Simulation summary

monoclinic ordered Sn0.25Si0.25Ge0.5 (Cm, monoclinic); HSE06; calculated energy band gap: 0.22 eV
monoclinic AlRbPBr (Cc, monoclinic), +1.5% biaxial strain in the (100) plane; PBE+D3(BJ); CBM effective mass: 0.29 mₑ
orthorhombic SnSi2Ge3 (Imm2, orthorhombic); GFN1-xTB (tight binding); lowest Γ-point phonon frequency excluding acoustic modes (imaginary reported as negative): 52.41 cm⁻¹
NiAu2Sn (F-43m); MACE-MPA-0 (machine-learned potential); volume per atom: 17.3 Å^3/atom
BiGaS2Te (Imm2); r²SCAN; formation energy: -0.36 eV atom⁻¹
orthorhombic Ag3Sb (Pmm2, orthorhombic), -1% biaxial strain in the (100) plane; PW91; calculated energy band gap: 0.00 eV [experiment: unstrained Ag3Sb (phase not stated): band gap = 0 eV (metallic, no gap)]
cubic MoBe2 (Fd-3m, cubic), at 9 GPa; PET-OMat-S (machine-learned potential); volume per atom: 9.9 Å^3/atom
tetragonal CdSnO2 (P4/nmm, tetragonal); SCAN (remark: doubtful: it includes the strain energy of another functional's geometry); formation energy: -1.01 eV atom⁻¹
rhombohedral SnSi4C3Ge2 (R3m, rhombohedral); PET-MAD-S 1.6 (machine-learned potential); G_Hill: 61.21 GPa; isotropic Young's modulus in the Voigt–Reuss–Hill (VRH) scheme: 157.3 GPa; elastic stiffness c11: 206.7 GPa; elastic stiffness c12: 60.33 GPa; elastic stiffness c13: 77.07 GPa; elastic stiffness c33: 266.4 GPa
monoclinic PtIr2TiSi4 (Pm, monoclinic), -1% uniaxial strain along [010]; optB88-vdW; electronic density of states near the Fermi level (within about 0.2 eV): 0.473 states/eV per atom
monoclinic YNa5Se2S2 (P21, monoclinic); PBEsol; calculated energy band gap: 2.46 eV
purple plague (AuAl2) (Fm-3m); LAK; electronic density of states near the Fermi level (within about 0.2 eV): 0.292 states/eV per atom; Fermi velocity averaged over the Fermi surface: 11.33 10⁵ m/s
rhombohedral Mo6SbS8 (R-3, rhombohedral), +4.5% biaxial strain in the (0001) plane; rev-vdW-DF2; electronic density of states near the Fermi level (within about 0.4 eV): 0.509 states/eV per atom
tetragonal ordered Hf0.75Zr0.25O2 (P-42m, tetragonal); PBEsol (remark: doubtful); static relative permittivity: 60.8
monoclinic ordered GeSe0.75Te0.25 (Pm, monoclinic); vdW-DF-cx; directionally averaged hole effective mass (harmonic mean): 0.356 mₑ
monoclinic Ga7P4Sb3 (Cm, monoclinic); PW91 (remark: doubtful: the gap is so narrow that the bands may be crossed or inverted); calculated energy band gap: 0.11 eV